Within RPBE//r2SCAN+rVV10, the reaction 1/2 O2(g) → O(surface) on Ge(100)-(2×1), with one H on each dimer atom, after adsorbing 0.8 O per nm² (1.28 nm² cell) (remark: r2SCAN+rVV10 missed its lab check on metals) is found to have a cumulative average reaction energy up to this coverage, starting from zero of -2.21 eV.
Within r²SCAN, migration of the Br interstitial in IrSi (iridium monosilicide) (space group Pnma, #62) (at the energy minimum Br displaces one Si atom and sits on its lattice site) (remark: not checked against measurements; the lowest interstitial has a host atom off its site, which may take a high barrier to reach; the small cell strains the interstitial, raising its energy; the small cell strains the saddle, raising its energy) is found to have an activation energy for migration in the (001) plane neglecting zero-point energy of 1.55 eV and a ZPE-corrected diffusion barrier in the (001) plane of 1.55 eV.
the gas-phase dissociation AsMe2(SiMe3) → AsMe2 + SiMe3 was studied in PBE0-D3(BJ)//ωB97X-D3(BJ) (remark: not checked against measurements), where its dissociation energy at 0 K equals 2.77 eV.
gaseous Hf(NMe2)3(SMe) (name: tris(dimethylamido)(methanethiolato)hafnium) was studied in binary-encounter-Bethe (BEB) theory on Hartree-Fock orbitals with an ωB97M-V threshold (remark: not checked against measurements), where its Maxwellian EII rate coefficient at kT_e = 2 eV equals 1.3e-15 m³/s, its Maxwellian EII rate coefficient at kT_e = 3 eV equals 8.4e-15 m³/s, its Maxwellian EII rate coefficient at kT_e = 5 eV equals 4.9e-14 m³/s and its Maxwellian EII rate coefficient at kT_e = 10 eV equals 2.4e-13 m³/s.
The band of the bend of CH bonded to C and Si (the higher in wavenumber of 2 such; one mode per cell) at the reacting site after the step C2H2(g) → C2H2* (at the two atoms of one dimer (bare Si and bare Si)) on H/Si(001)-(2×1) (fully covered apart from the reacting sites) (2.4 nm² surface cell) was studied in r2SCAN+rVV10 (remark: not checked against measurements; the product may have lower forms), where its IR intensity per cell with the field normal to the surface equals 0.0 km/mol.
Within rev-vdW-DF2, the band of the antisymmetric Al-O stretch of OH bonded to two Al (one mode per cell) at the reacting site after the step O-H* + O-HfCl3* → (O)2HfCl2* + HCl (earlier: HfCl4 binds at O-H and loses Cl as HCl) on hydroxyl-terminated α-Al₂O₃(0001) (15.3 μ-OH/nm²) (1.4 nm² surface cell) (remark: the product may have lower forms) is found to have a bond length averaged over the stretching bonds of 1.845 Å.
Within r2SCAN+rVV10, perovskite-type BaTiO₃ in which sodium replaces 1 of the barium atoms and tantalum replaces 1 of the titanium atoms in 8 formula units (single SQS, zero stress, space group Cm) (remark: not checked against measurements) is found to have a mean distance between barium and its coordinating neighbours of 2.825 Å, a shortest nearest-neighbour bond length at Ba sites of 2.737 Å, an ECoN(Ba) of 11.9, a max. Ba displacement from ideal site of 0.12 Å, a mean distance between sodium and its coordinating neighbours of 2.777 Å and a shortest nearest-neighbour bond length at Na sites of 2.607 Å.
The reaction F* + H* → HF(g) (recombinative desorption) at the two atoms of one dimer (Ge-F and Sn-H) on otherwise H-covered Ge(001) with a (2×1) reconstruction (2.56 nm² supercell) was studied in transition-state theory on RPBE//r2SCAN+rVV10 (remark: r2SCAN+rVV10 missed its lab check on barriers), where its log₁₀ of the first-order rate constant for barrier crossing at 300 °C, in s⁻¹ equals 0.1, its log₁₀ of the first-order rate constant for barrier crossing at 400 °C, in s⁻¹ equals 2.0 and its log₁₀ of the first-order rate constant for barrier crossing at 500 °C, in s⁻¹ equals 3.4.
Within binary-encounter-Bethe (BEB) theory on G0W0 levels//ωB97X-D3(BJ), gaseous FCN (name: cyanogen fluoride) (remark: not checked against measurements) is found to have an energy of the electron-impact ionisation cross-section maximum of 99 eV.
Tantalum impurity atoms dissolved in Ni₂Si (dinickel silicide) (space group Pnma, #62) (chemical potentials bounded by the elemental phases or spontaneous vacancy formation, competing compounds not considered) was studied in PBEsol on r2SCAN geometries (remark: the same calculation in r2SCAN missed its lab check), where its equilibrium activation energy for diffusion by the Ni vacancy mechanism, relative to its most stable site (Ni-rich limit) equals 4.09 eV and its Q (V_Ni mechanism, equilibrium, Si-rich, from the most stable site) equals 1.79 eV.
Within HSE06, a Zr dopant on a Hf site next to a Zr dopant on a Hf site in HfO₂ (hafnium oxide) (space group Pca2₁, #29) (charge -1, spin 1/2, about C1 symmetry, nucleus: Hf with 7 O at 2.05 to 2.21 Å, 3.4 Å from the atom with the most spin) (remark: hardly checked against measurements for such a metal; the electron may be partly the host's own; the isotropic part lacks core polarization) is found to have a Hf-177 isotropic HFCC of -4.73 MHz and a ¹⁷⁷Hf anisotropic hyperfine parameter b (A∥ = a + 2b) of 0.81 MHz.
An ordered monolayer of the carboxylic acid C7HF5O2 (R-COOH → RCOO* + ½ H2, R = pentafluorophenyl) on bare NiAl(110) (3.46 molecules per nm², 2 per cell) was studied in optB88-vdW on rev-vdW-DF2 geometries (remark: this kind of calculation missed its lab check; such changes were mostly too negative; noisy by about 0.05 eV), where its ΔWF upon coating equals -0.24 eV.
the reaction Ti(CH3)Cp2* → Ti(CH3)(Cp)* + (Cp)* on Si/Ti-terminated Ti5Si3(0001) was studied in RPBE//rev-vdW-DF2 (remark: this method puts whole depositions too far uphill; the program warned about an electronic state; an adsorbate's ring lies on the surface, and has nearly left its metal), where its surface reaction energy ΔE, each adsorbate in its own cell equals -0.43 eV.
An O atom (bonded to 2 Ga and 1 Zn; 3.47 Å from the defect) at interstitial H (charge -1; as H on metal; nearest metals Ga at 1.6 Å, Ga at 2.0 Å, Ga at 2.9 Å, In at 3.0 Å and Zn at 3.3 Å) in amorphous oxide with a metal composition of In:Ga:Zn = 1:3:6 was studied in LAK on r2SCAN geometries (remark: such values missed their lab check; a learned potential made the glass; usually not the lowest form at this charge), where its ¹⁷O quadrupole coupling C_Q (eQV_zz/h) equals 5.31 MHz.
near-interface V_Ge in a SiO₂/Si₀.₅Ge₀.₅(001) stack (Si₀.₅Ge₀.₅ strained to the Si lattice) (in the Si₀.₅Ge₀.₅, 9.0 Å away from interface 2, site bonded to 2 germanium and 2 silicon atoms) was studied in HISS (remark: one site in one model; a nearby site is lower; a lower state of another sort isn't counted; not converged with the cell's size; the same calculation in HSE06 missed its lab check), where its thermodynamic charge transition level ε(0/-1) referenced to the Si₀.₅Ge₀.₅ valence band maximum equals 0.39 eV and its thermodynamic charge transition level ε(-1/-2) referenced to the Si₀.₅Ge₀.₅ valence band maximum equals 0.69 eV.
Within r2SCAN with semicore states, a Zn atom (bonded to 4 O at 1.96 to 2.07 Å) in amorphous InZnO_x (In/Zn = 1/5) (undefected host, quenched structure no. 3) (remark: such values missed their lab check; a learned potential made the glass) is found to have a nuclear quadrupole coupling constant C_Q of ⁶⁷Zn of 28.6 MHz.
Sc on Zr's site next to Si on Zr's site in monoclinic ZrO2 (space group P21/c) (charge -1) was studied in r²SCAN, where its Bader charge of one O atom 2.9 Å from the defect center (higher value of the 2 types at that distance) equals -1.36 e, its net Bader charge of one oxygen atom located 3.0 Å from the centre of the defect equals -1.35 e, its net Bader charge of one oxygen atom located 3.2 Å from the centre of the defect equals -1.30 e, its net Bader charge of one zirconium atom located 3.2 Å from the centre of the defect equals 2.65 e, its net Bader charge of one oxygen atom located 3.6 Å from the centre of the defect equals -1.36 e and its net Bader charge of one zirconium atom located 3.8 Å from the centre of the defect equals 2.64 e.
Within r2SCAN+rVV10//rev-vdW-DF2, the CH₃CH₂CH₂–H bond-breaking step CH₃CH₂CH₃* → CH₃CH₂CH₂* + H* on Al-terminated D023-ZrAl₃(110) (remark: the same calculation in rev-vdW-DF2 missed its lab check) is found to have a forward activation barrier from the adsorbed reactant of 1.39 eV and a transition-state energy referenced to the vapour-phase reactant of 1.10 eV.
Within PBE0-D3(BJ)/SMD//B3LYP-D4, the aqueous oxidation of the Al-N bond of AlCl2(H2O)-NH2 (a cluster model of AlN) by H2O2 (3 further explicit waters, etchant at 1 mol/L, multistep oxidation) (remark: this method missed its lab check; the change with temperature is unreliable; B3LYP-D4 and ωB97M-V disagree, so the saddle may be misplaced; the metal has fewer neighbors than in many solids, so may react far more easily than its film; the metal may hold too few waters; ωB97M-V's barriers on metals are below measured ones) is found to have a log10 of the Eyring rate constant per bond (s⁻¹) at 80 °C and 1 M etchant of -10.6.
Within rev-vdW-DF2, the reaction Rh(acac)(CO)2* + O* → Rh(CH3C(O)CHC(CH2)O)(CO)2* + OH* on Rh(100) (acac: acetylacetonate) is found to have a length of the breaking C-H bond in the transition state of 1.36 Å, a H-O bond length in the transition state (forming bond) of 1.36 Å, a modulus of the imaginary harmonic frequency of the transition structure on a rigid slab of 1483 cm⁻¹, a net adsorbate charge at the transition state from Bader analysis of -1.41 e and a ZPE(TS) − ZPE(reactant state) of -0.13 eV.
Within TASK, an N-Si2 dangling bond near the polar Al₀.₂₅Ga₀.₇₅N/Si₃N₄ interfaces (N-face (0001̄) Al₀.₂₅Ga₀.₇₅N/a-Si₃N₄ interface 2, 2.6 Å into the Si₃N₄) (remark: one site in one model; the same calculation in HSE06 missed its lab check) is found to have a thermodynamic charge transition level ε(+1/0) referenced to the Al₀.₂₅Ga₀.₇₅N valence band maximum of 1.39 eV and a thermodynamic charge transition level ε(0/-1) referenced to the Al₀.₂₅Ga₀.₇₅N valence band maximum of 1.92 eV.
Within PBE0-D3(BJ)/SMD//B3LYP-D4, the aqueous cleavage of the Si-H bond of Si(OH)-H on an edge of a ten-atom cage cut from silicon and capped with H, as on a (100) face (a cluster model of silicon) by HF2⁻ with NH4⁺ (3 further explicit waters, etchant at 1 mol/L, its parts already together, an alternative to the lowest path found, associative path) (remark: this method missed its lab check; rough, as a constrained structure stands in for a saddle) is found to have a Δ‡G at 25 °C (greatest increase from the reactants or any preceding local minimum) of 93.3 kJ/mol.
Within PW6B95-D3(BJ)//ωB97X-D3(BJ), the protonolysis reaction GeH₂(OCH₃)₂(g) + CH₃OH(g) → GeH(OCH₃)₃(g) + H₂(g) is found to have a molar reaction enthalpy Δ_rH at T = 298 K of -36.6 kJ/mol.
Within binary-encounter-Bethe (BEB) theory on G0W0 levels//ωB97X-D3(BJ), gaseous IF6 (name: iodine hexafluoride) (remark: not checked against measurements) is found to have a Maxwellian EII rate coefficient at kT_e = 2 eV of 2.9e-17 m³/s, a Maxwellian EII rate coefficient at kT_e = 3 eV of 4.3e-16 m³/s, a Maxwellian EII rate coefficient at kT_e = 5 eV of 5e-15 m³/s and a Maxwellian EII rate coefficient at kT_e = 10 eV of 4.2e-14 m³/s.